HSE06 hybrid DFT run on ZrHfO₄ (space group #65), H interstitial defect, μi = μi(pure element) for every species (remark: a lower state may be missing; not checked against measurements) finished: formation energy with the Fermi level at midgap = -0.17 eV, preferred defect charge q with the electron chemical potential at mid-gap = 1 e, formation energy (charge +1, Fermi level at VBM) = -2.83 eV, formation energy (charge -1, Fermi level at VBM) = 5.48 eV
harmonic transition-state theory on RPBE//rev-vdW-DF2 run on Cl loss from Si₂Cl₆* to give SiCl₂SiCl₃* and Cl* on Si-terminated C49-TiSi₂(021) (a axis shortest, b axis longest) (remark: the reactant is unbound in this method, so this means little) finished: log10 of the forward rate coefficient in s⁻¹ at 200 °C = 3.0, log10 of the forward rate coefficient in s⁻¹ at 300 °C = 4.6, log10 of the forward rate coefficient in s⁻¹ at 400 °C = 5.8
HSE06-D3(BJ)//r²SCAN+rVV10 run on Si0.5Ge0.5(100)-(2×1), with one F on each dimer atom, etch step F2(g) → F (on a further Si) + F (on the site's own Si and its neighbour Ge), with the surface's Si-Ge parted (the first reaction of F2 near the Si-Si back bond of (*Ge)(*GeF)(*Si)SiF), at a site with one Si that starts bonded to F at 1.59, Si at 2.35, Ge at 2.39 and Ge at 2.47 Å, 1.22 nm² cell (remark: its k-points omit Γ, so the gap may be too wide; one random arrangement of the alloy; the saddle may be that of another motion) finished: theoretical band gap of the thin slab at the transition state, including surface states = 1.82 eV
HSE06 on r²SCAN geometries run on amorphous 1:3:2 indium-gallium-zinc oxide, O atom (bonded to 2 Ga and 1 Zn at 1.87 to 1.94 Å), melt-quench model no. 2, without defects (remark: such values missed their lab check; a learned potential made the glass) finished: oxygen-17 quadrupolar coupling C_Q = 5.58 MHz
rev-vdW-DF2//r²SCAN+rVV10 run on 4H-SiC(0001) slab whose top-layer Si atoms are each capped with a single H, etch step (*C)2SiF2 + HF(g) + H2O(g) → (*C)SiF3 + *CH + H2O(g) (HF breaking the Si-C back bond, with H2O as the proton's relay; once the site has reacted with 1 HF), A_cell = 0.98 nm² (remark: r2SCAN+rVV10 missed its lab check on barriers; on the hexagonally stacked one of this polytype's two terraces) finished: activation energy from the adsorbed state = 2.32 eV, transition-state energy minus the sum of the isolated reactant energies = 1.62 eV
HSE06 on r²SCAN geometries run on low-density non-crystalline InGaZnO₄ (mass density 4.75 g/cm³), O atom (bonded to 1 In, 1 Ga and 1 Zn; 2.58 Å from the defect) at interstitial H (charge -1; as a hydroxyl; nearest metals Zn at 2.5 Å, In at 2.6 Å, Zn at 2.6 Å, In at 3.0 Å and Zn at 3.0 Å) (remark: such values missed their lab check; a learned potential made the glass; it may ionize in a larger cell; metals trap two of the electrons, and in HSE06 such forms are almost never as stable as charge +1) finished: oxygen-17 quadrupolar coupling C_Q = 4.73 MHz
B3LYP-D4/C-PCM run on the fifth transition state in the aqueous cleavage of the Ge-O bond of Ge(OH)3-OSiH3 (a cluster model of SiGe's oxide) by two HF, 3 further explicit waters, etchant at 1 mol/L, its parts already together, associative path; at this point: Ge-O breaks finished: r(Ge–O_leaving) = 2.767 Å, modulus of the imaginary frequency ωi = 67 cm-1
transition-state theory with Eckart tunneling on ωB97M-V//ωB97X-D3(BJ) run on protonolysis reaction TaCl₅ + HN(CH₃)₂ → Ta(N(CH₃)₂)Cl₄ + HCl in the gas phase (remark: this method missed its lab check on rates; the pair may be trapped as a complex) finished: common logarithm of the limiting high-pressure reaction probability per collision at 100 °C = -10.1, common logarithm of the limiting high-pressure reaction probability per collision at 200 °C = -9.1, common logarithm of the limiting high-pressure reaction probability per collision at 300 °C = -8.3, common logarithm of the limiting high-pressure reaction probability per collision at 400 °C = -7.8
transition-state theory on optB88-vdW//r²SCAN+rVV10 run on clean (110) surface of tungsten, reaction [C6H5N]H* + HfCp2Me2 → [C6H5N]Hf(C5H5)2Me* + CH4 (HfCp2Me2 = bis(cyclopentadienyl)dimethylhafnium) at a full inhibitor layer of aniline (bound by aniline → C6H6N* + ½ H2; 2.0 per nm²), 1.48 nm² slab cell, gas phase at 10 Pa (remark: not checked against measurements; with estimated vibrations) finished: Arrhenius activation energy of the surface reaction starting from the adsorbed state at 250 °C = 0.64 eV, log10(k/s⁻¹) from the adsorbed state at 250 °C = 3.8, log10(k_rev/s⁻¹) at 250 °C = -6.8, log10 k in s⁻¹ for the product desorption step at 250 °C = 11.7, log10 of the reactive sticking coefficient at 250 °C = -5.2
r²SCAN+rVV10 run on single Ir atom on freestanding 1H-WSe₂ monolayer with two adjacent Se column vacancies (four Se atoms missing), at its most stable site finished: distance from the sheet's mid-plane = 0.57 Å, Ir Bader charge = -0.81 e, Hirshfeld moment on Ir = 0.05 μ_B, total magnetic moment = 1 μ_B, d_min(Ir–W) = 2.34 Å, d_min(Ir–Se) = 2.73 Å
rev-vdW-DF2 run on CH adsorbed on Co/Si-terminated CoSi(100) (remark: this method missed its lab check) finished: energy of formation from CH₄(g) and H₂(g) = 1.26 eV
r2SCAN meta-GGA run on a Si dangling bond (backed by three N) near the interface of SiO2 on Si3N4, 6.8 Å into the amorphous Si3N4 from interface 1 (remark: one site in one model; shallow levels aren't counted; a lower state of another sort isn't counted) finished: lowest-formation-energy charge state with the Fermi level at the valence band edge of amorphous Si₃N₄ = 1 e, stable charge state with the Fermi level at the conduction band minimum of a-Si₃N₄ = -1 e
r2SCAN meta-GGA run on am-Ga₂O₃, Ga atom (bonded to 5 O; to 4 O without the defect; 3.67 Å from the defect) at an O vacancy (charge 0; the missing O was bonded to 3 Ga; nearest metals Ga at 1.6 Å, Ga at 1.6 Å, Ga at 1.9 Å, Ga at 3.4 Å and Ga at 3.5 Å) (remark: not checked against measurements; a learned potential made the glass; with the core hole its sign may differ) finished: Ga 1s binding energy shift in the initial-state approximation, relative to the Ga mean in the pristine film = -0.07 eV, initial-state contribution to the Ga 1s binding energy shift, referenced to the same atom with no defect present = -0.08 eV
RPBE//r²SCAN+rVV10 run on amorphous Si3N4 with 4.3 NH2 and 4.3 NH per nm², etch step (*N)3SiF + HF(g) + H2O(g) → (*N)2SiF2 + *NH + H2O(g) (HF breaking the Si-N back bond, with H2O as the proton's relay), at a site where one Si atom starts bonded to F at 1.59, N at 1.73, N at 1.76, N at 1.78 Å, 1.16 nm² cell (remark: not checked against measurements; one patch of a glass that a learned potential made; one site of one small amorphous model; the surface is metastable, as it has a lower form) finished: joint adsorption energy of both molecules prior to reaction, with negative values for bound states = -0.84 eV, minimum ΔE_rxn over the sites sampled (separated reactants → separated products) = -1.57 eV
LC-ωPBE-D3(BJ)/SMD//B3LYP-D4 run on the aqueous oxidation of the Si-Si bond of SiH(SiH3)F-SiH3 (a cluster model of silicon) by peracetic acid, 3 further explicit waters, etchant at 1 mol/L, multistep oxidation (remark: this method missed its lab check) finished: Gibbs free energy of the reactant complex relative to the separated reactants at 25 °C = 20.9 kJ/mol, G_rel of the 1st TS (Si–O formation with 2-fold H transfer, 25 °C, separated reactants as reference) = 38.7 kJ/mol, ΔG(separated reactants → intermediate adduct) at 25 °C = 38.1 kJ/mol, relative Gibbs energy of TS2 at 25 °C (forming Si–O, breaking Si–Si and O–O, 2 H transfers, separated reactants = 0) = 93.8 kJ/mol, ΔGPC relative to isolated reactants (T = 25 °C) = -501.8 kJ/mol
r2SCAN meta-GGA run on amorphous InGaO_x (In/Ga = 1/1), In atom (neighbours O at 2.04, 2.07, 2.08 and 2.10 Å; nearest metal Ga at 3.14 Å; 2.22 Å from the defect) at an O vacancy (charge +2; the missing O was bonded to 2 In and 1 Ga; nearest metals In at 2.2 Å, In at 2.4 Å, Ga at 2.8 Å, Ga at 3.1 Å and Ga at 3.4 Å) (remark: not checked against measurements; a learned potential made the glass; includes a lasting rearrangement of the glass; without the cell's charged background, about 0.2 eV higher per unit of positive charge; with the core hole its sign may differ) finished: In 1s binding energy shift in the initial-state approximation, relative to the In mean in the pristine film = 0.71 eV, initial-state contribution to the In 1s binding energy shift, referenced to the same atom with no defect present = 0.85 eV